Simulation summary

Formula & Symmetry & System & Theory & Remark & E$_{vac}$ − E$_{CBM}$ [eV] \\
\hline
TaRuO$_{4}$ & No. 109 & (110) surface, 9.6 Å thick film & r²SCAN+rVV10 & - & 6.25 \\
GdP$_{5}$ & No. 11 & (001) surface, 15.5 Å thick film & r²SCAN & - & 4.69 \\
KBr3 & R-3m & (11-20) surface, 10.6 Å film & LDA & - & 4.47 \\
AcOH & No. 166 & (10$\bar{1}$0) surface, 3.6 Å thick film & r²SCAN & - & 1.77 \\
C$_{2}$N$_{2}$H$_{5}$Cl & No. 36 & freestanding sheet, thickness of 2 layers & HISS & doubtful & 2.45 \\
ordered In$_{0.5}$Ga$_{0.5}$As & - & thin (110)-oriented layer, roughly 8 Å in thickness, outermost As sites occupied by P & PBEsol & - & 4.09 \\
ScSbTe$_{3}$ & No. 62 & (010) surface, 4.2 Å thick film & BEEF-vdW & - & 4.50 \\
Cd2P3I & C2/c & (010) surface, 13.9 Å film & BEEF-vdW & - & 4.52 \\
InGa$_{2}$BAs$_{4}$ & No. 8 & (010) surface, 7.8 Å thick film & LDA & - & 4.26 \\
YScCSe & No. 160 & (11$\bar{2}$0) surface, 8.9 Å thick film & HSE06 & - & 2.95 \\
Pb3O4 & Pbam & (100) surface, 6.8 Å film & PBEsol & - & 4.55 \\
Pt2PdSe6 & P-31m & sheet, 2 layers & PBEsol & - & 4.84 \\